At the DFT (PBEsol) level, wurtzite GaN with Be on 6.25% of the cation sites and compensating vacancies on 2.08% of the N sites (stress-free, one quasi-random Ga45Be3N47 cell) (remark: the same calculation in r2SCAN+rVV10 missed its lab check) shows an ordinary component of the high-frequency dielectric tensor, E ⊥ c of 5.92 and an electronic contribution-only relative permittivity ε∞,33, 3 ∥ c of 6.18. According to r²SCAN+rVV10, wurtzite-structure GaN with 4.17% of its cation sites occupied by In (stress-free, Ga46In2N48 SQS supercell, one configuration) (remark: this method missed its lab check) has an ordinary component of the high-frequency dielectric tensor, E ⊥ c of 5.46 and an electronic contribution-only relative permittivity ε∞,33, 3 ∥ c of 5.63. According to DFT (r2SCAN), wurtzite AlN with In on 8.33% of the cation sites, with the dopants filling adjacent basal planes in turn (stress-free, Al44In4N48 cell) (remark: the same calculation in r2SCAN+rVV10 missed its lab check) has an ordinary component of the high-frequency dielectric tensor, E ⊥ c of 4.37 and an electronic contribution-only relative permittivity ε∞,33, 3 ∥ c of 4.57. At the DFT (r2SCAN) level, wurtzite-structure Al0.83Sc0.17N with 2.08% of its cation sites occupied by Lu (stress-free, Al39Sc8LuN48 SQS supercell, one configuration) (remark: the same calculation in r2SCAN+rVV10 missed its lab check) shows an ordinary component of the high-frequency dielectric tensor, E ⊥ c of 4.64 and an electronic contribution-only relative permittivity ε∞,33, 3 ∥ c of 4.83. According to r²SCAN+rVV10, wurtzite-structure ZnO with 33.3% of its cation sites occupied by Ca (stress-free, Zn32Ca16O48 SQS supercell, one configuration) (remark: this method missed its lab check) has an ordinary component of the high-frequency dielectric tensor, E ⊥ c of 3.84 and an electronic contribution-only relative permittivity ε∞,33, 3 ∥ c of 3.83. At the DFT (LDA) level, wurtzite-structure AlN with 8.33% of its cation sites occupied by Sc ((0001) film, 0% biaxial strain, one Al44Sc4N48 SQS) (remark: the same calculation in r2SCAN+rVV10 missed its lab check) shows an ordinary component of the high-frequency dielectric tensor, E ⊥ c of 4.68 and an electronic contribution-only relative permittivity ε∞,33, 3 ∥ c of 4.92. According to r²SCAN+rVV10, Sr/Zr co-substituted wurtzite AlN with cation-site fractions of 25% Sr and 25% Zr (stress-free, Al24Sr12Zr12N48 SQS supercell, one configuration) (remark: this method missed its lab check) has an ordinary component of the high-frequency dielectric tensor, E ⊥ c of 5.65 and an electronic contribution-only relative permittivity ε∞,33, 3 ∥ c of 5.72. According to DFT (PBEsol), vacancy-compensated Zn-doped wurtzite Al0.67Sc0.33N (Zn on 18.8% of cation sites, vacancies on 6.25% of N sites) (stress-free, Al23Sc16Zn9N45 SQS supercell, one configuration) (remark: the same calculation in r2SCAN+rVV10 missed its lab check) has an ordinary component of the high-frequency dielectric tensor, E ⊥ c of 5.73 and an electronic contribution-only relative permittivity ε∞,33, 3 ∥ c of 6.24. According to DFT (r2SCAN), wurtzite-structure GaN with 16.7% of its cation sites occupied by Sc ((0001) film, +1% biaxial strain, one Ga40Sc8N48 SQS) (remark: the same calculation in r2SCAN+rVV10 missed its lab check) has an ordinary component of the high-frequency dielectric tensor, E ⊥ c of 5.64 and an electronic contribution-only relative permittivity ε∞,33, 3 ∥ c of 5.75. At the DFT (r2SCAN) level, wurtzite Al0.75Sc0.25N with La on 8.33% of the cation sites ((0001) film at 0% biaxial strain, one quasi-random Al32Sc12La4N48 cell) (remark: the same calculation in r2SCAN+rVV10 missed its lab check) shows an ordinary component of the high-frequency dielectric tensor, E ⊥ c of 5.26 and an electronic contribution-only relative permittivity ε∞,33, 3 ∥ c of 5.39. According to DFT (LDA), wurtzite-structure ZnO with 33.3% of its cation sites occupied by Mg ((0001) film, 0% biaxial strain, one Zn32Mg16O48 SQS) (remark: the same calculation in r2SCAN+rVV10 missed its lab check) has an ordinary component of the high-frequency dielectric tensor, E ⊥ c of 4.00 and an electronic contribution-only relative permittivity ε∞,33, 3 ∥ c of 4.09. At the DFT (PBEsol) level, wurtzite GaN with Lu on 33.3% of the cation sites ((0001) film at -2% biaxial strain, one quasi-random Ga32Lu16N48 cell) (remark: the same calculation in r2SCAN+rVV10 missed its lab check) shows an ordinary component of the high-frequency dielectric tensor, E ⊥ c of 6.28 and an electronic contribution-only relative permittivity ε∞,33, 3 ∥ c of 6.46. At the r²SCAN+rVV10 level, Sr/Hf co-substituted wurtzite AlN with cation-site fractions of 25% Sr and 25% Hf (stress-free, Al24Sr12Hf12N48 SQS supercell, one configuration) (remark: this method missed its lab check) shows an ordinary component of the high-frequency dielectric tensor, E ⊥ c of 5.43 and an electronic contribution-only relative permittivity ε∞,33, 3 ∥ c of 5.54. According to DFT (PBEsol), wurtzite-structure Al0.75Sc0.25N with 4.17% of its cation sites occupied by Y (stress-free, Al34Sc12Y2N48 SQS supercell, one configuration) (remark: the same calculation in r2SCAN+rVV10 missed its lab check) has an ordinary component of the high-frequency dielectric tensor, E ⊥ c of 5.35 and an electronic contribution-only relative permittivity ε∞,33, 3 ∥ c of 5.59. According to DFT (PBEsol), wurtzite-structure AlN with 33.3% of its cation sites occupied by In ((0001) film, +2% biaxial strain, one Al32In16N48 SQS) (remark: the same calculation in r2SCAN+rVV10 missed its lab check) has an ordinary component of the high-frequency dielectric tensor, E ⊥ c of 5.59 and an electronic contribution-only relative permittivity ε∞,33, 3 ∥ c of 5.82. According to DFT (PBEsol), wurtzite-structure Al0.67Sc0.33N with 16.7% of its cation sites occupied by Ga ((0001) film, -2% biaxial strain, one Al24Sc16Ga8N48 SQS) (remark: the same calculation in r2SCAN+rVV10 missed its lab check) has an ordinary component of the high-frequency dielectric tensor, E ⊥ c of 5.57 and an electronic contribution-only relative permittivity ε∞,33, 3 ∥ c of 5.83. According to DFT (r2SCAN), Zn/Ti co-substituted wurtzite AlN with cation-site fractions of 8.33% Zn and 8.33% Ti ((0001) film, 0% biaxial strain, one Al40Zn4Ti4N48 SQS) (remark: the same calculation in r2SCAN+rVV10 missed its lab check) has an ordinary component of the high-frequency dielectric tensor, E ⊥ c of 4.68 and an electronic contribution-only relative permittivity ε∞,33, 3 ∥ c of 5.08. At the DFT (LDA) level, Ca/Zr co-substituted wurtzite GaN with cation-site fractions of 8.33% Ca and 8.33% Zr ((0001) film, 0% biaxial strain, one Ga40Ca4Zr4N48 SQS) (remark: the same calculation in r2SCAN+rVV10 missed its lab check) shows an ordinary component of the high-frequency dielectric tensor, E ⊥ c of 6.11 and an electronic contribution-only relative permittivity ε∞,33, 3 ∥ c of 6.30. At the DFT (LDA) level, Ca/Hf co-substituted wurtzite AlN with cation-site fractions of 16.7% Ca and 16.7% Hf (stress-free, Al32Ca8Hf8N48 SQS supercell, one configuration) (remark: the same calculation in r2SCAN+rVV10 missed its lab check) shows an ordinary component of the high-frequency dielectric tensor, E ⊥ c of 5.37 and an electronic contribution-only relative permittivity ε∞,33, 3 ∥ c of 5.58. At the DFT (LDA) level, wurtzite GaN doped with Sc (41.7% of all cation sites), with the dopants restricted to alternating c-planes (no external stress, supercell composition Ga28Sc20N48) (remark: the same calculation in r2SCAN+rVV10 missed its lab check) shows an ordinary component of the high-frequency dielectric tensor, E ⊥ c of 6.43 and an electronic contribution-only relative permittivity ε∞,33, 3 ∥ c of 6.38. According to hybrid DFT (HSE06), wurtzite GaN with Hf on 18.8% of the cation sites and compensating vacancies on 6.25% of the cation sites (stress-free, one quasi-random Ga36Hf9N48 cell) (remark: the same calculation in r2SCAN+rVV10 missed its lab check) has an ordinary component of the high-frequency dielectric tensor, E ⊥ c of 5.34 and an electronic contribution-only relative permittivity ε∞,33, 3 ∥ c of 5.50. According to DFT (LDA), wurtzite AlN with silicon substituted on 6.25% of cation sites and a compensating cation-vacancy concentration of 2.08% of cation sites ((0001) film, -3% biaxial strain, one Al44Si3N48 SQS) (remark: the same calculation in r2SCAN+rVV10 missed its lab check) has an ordinary component of the high-frequency dielectric tensor, E ⊥ c of 4.42 and an electronic contribution-only relative permittivity ε∞,33, 3 ∥ c of 4.71. According to DFT (PBEsol), Zn/Zr co-substituted wurtzite AlN with cation-site fractions of 16.7% Zn and 16.7% Zr ((0001) film, -2% biaxial strain, one Al32Zn8Zr8N48 SQS) (remark: the same calculation in r2SCAN+rVV10 missed its lab check) has an ordinary component of the high-frequency dielectric tensor, E ⊥ c of 5.75 and an electronic contribution-only relative permittivity ε∞,33, 3 ∥ c of 6.00. According to DFT (r2SCAN), Be/Ti co-substituted wurtzite AlN with cation-site fractions of 12.5% Be and 12.5% Ti (stress-free, Al36Be6Ti6N48 SQS supercell, one configuration) (remark: the same calculation in r2SCAN+rVV10 missed its lab check) has an ordinary component of the high-frequency dielectric tensor, E ⊥ c of 4.83 and an electronic contribution-only relative permittivity ε∞,33, 3 ∥ c of 5.17.